When the product complex of the gas-phase ligand exchange Al(CH3CH(CH3)O)(CH3)2 + SiH2Cl2 → Al(CH3)2Cl + SiH2ClOCH(CH3)2 (singlet) is calculated with ωB97M-V//ωB97X-D3(BJ) (remark: not checked against measurements), the ΔH(298 K) relative to separated reactants is -124.2 kJ mol⁻¹.
When disorder due to antisite defects in copper dialuminide (space group I4/mcm) (degree of long-range order η = 0.51, 1 for perfect order, 0 for a random alloy, no lattice vibrations, isotropic average) is calculated with LDA + Kubo-Greenwood on PBEsol geometries (remark: not checked against measurements; the lattice partly rebuilt itself on relaxing; a cell changed shape, which a film might not allow), the residual resistivity ρ0 is 34.1 μΩ-cm.
When a 3-layer stack of WSi2N4 in AbBcBbA BcCaCcB AbBcBbA stacking (registry given bottom first, anions in caps) is calculated with DFT (LDA) (remark: not checked against measurements), the lattice constant (fixed at the monolayer value) is 2.885 Å, the ΔV (top vacuum − bottom vacuum) is 0.0 mV and the out-of-plane polarization P_2D (positive upward) is 0.000 pC/m.
We ran optB88-vdW//r2SCAN+rVV10 on the reaction N-H* + MoCl5 → N-MoCl4* + HCl at a full inhibitor layer of butanoic acid (bound by nPrCOOH + NH2* → C4H7O2* + NH3; 4.3 per nm²) on amorphous Si3N4 with 4.3 NH2 and 4.3 NH per nm² (1.16 nm² cell) (remark: not checked against measurements; from a constrained structure, not a true saddle; its edge-sharing tetrahedra may be unusually reactive; its electronic state is in doubt; one patch of a glass that a learned potential made; the slab has a lower form) and found that its ΔE‡ (from the adsorbed state) is 1.93 eV.